Simulation summary

Task: estimate the RPBE//rev-vdW-DF2 result for the TaCl5 + AlI3 → AlClI3 + TaCl4 reaction with all species adsorbed on Al-terminated Al3Ta(110) (remark: the path may rise further; a much lower path may exist; only an estimate, as no saddle converged; further bonds break past the saddle).
Answer: activation barrier from reactants adsorbed at infinite separation 1.47 eV

Q: What does r2SCAN+rVV10//rev-vdW-DF2 give for CCN adsorbed on Rh(211) (remark: the same calculation in rev-vdW-DF2 missed its lab check; the slab's lower magnetic state isn't used)?
A: The formation energy (gas-phase references: CH4, NH3, H2) is 3.50 eV.

Task: estimate the optB88-vdW//rev-vdW-DF2 result for the reaction CHCHO* → CHCO* + H* on Mo(111) (remark: the same calculation in rev-vdW-DF2 missed its lab check).
Answer: activation energy (E_a) relative to the adsorbed reactant state 0.70 eV

Task: estimate the scalar-relativistic MP2 result for an isolated pair of neutral Sb and Cs atoms (lowest electronic state found, relative to the separate atoms) (remark: not checked against measurements).
Answer: interatomic potential at 1.6 Å 36.63 eV, interatomic potential at 1.8 Å 17.89 eV, interatomic potential at 2 Å 8.567 eV, interatomic potential at 2.2 Å 4.027 eV, interatomic potential at 2.4 Å 1.867 eV and interatomic potential at 2.6 Å 0.880 eV